Formula, Symmetry, Functional, Remark, Formation energy [eV per atom], experiment
V2C, I4/mcm, r²SCAN, -, -0.4, "V2C (β, hexagonal, P63/mmc): formation enthalpy -147.4 kJ/mol, or -0.5092 eV/atom (298 K)"
Nb2Se, "P4/nmm, No. 129", r²SCAN+rVV10, doubtful: it includes the strain energy of another functional's geometry, -0.6, -
Ru2CuNiAl4, P4mm, GGA-PBEsol, -, -0.6, -
In4S2SeTe3, Imm2, GGA-PBEsol, -, -0.2, -